Crystal; Space group; System; Method; Result; measured
tetragonal Sr₂GeO₄; I4/mmm, no. 139; -; r2SCAN; bulk modulus K 133 GPa; -
orthorhombic La₄CoNi; Pmc2₁, no. 26; -; r2SCAN; "ρ_calc 6.94 g/cm^3; energy above the lowest-energy combination of other phases 18 meV/atom; energy of cohesion 4.30 eV atom⁻¹; D(E_F) 0.78 per eV per atom"; -
tetragonal Ni₇Al; I4/mmm, no. 139; gap: HSE06; PBEsol, with independent particles; "thickness for OD 3 at 193 nm 56 nm; refractive index n of the film at 193 nm 1.35; thin-film extinction coefficient (k) at λ = 193 nm 1.97"; -
cubic CoGe; -; -; r2SCAN; "ρ_calc 9.05 g/cm^3; energy above the lowest-energy combination of other phases 84 meV/atom; energy of cohesion 4.32 eV atom⁻¹; D(E_F) 0.25 per eV per atom"; CoGe (Ni3Sn4 type, C2/m): density = 8.24 g/cm³ (pycnometric)